DFT results

adsorbate-free Co (0001) facet, surface Co atom (bonded to 9 Co, and to 2 Si of the adsorbate; 0.1 Å above the adsorbate-free surface's top heavy atom) beside reacted Si2Cl6 (split into Cl3Si2 (on Co) and 3 × Cl (on Co)), at a coverage of 1.19/nm²
functional: RPBE ΔSCF on r2SCAN+rVV10 geometries
remark: its lab check passed, but had no case like this; its calibration, in a metal, may not carry over; other products may be lower; about the mean of a spin-split line
core-level Co 2p3/2 binding energy (from the Fermi level, calibrated to one measured line): 778.32 eV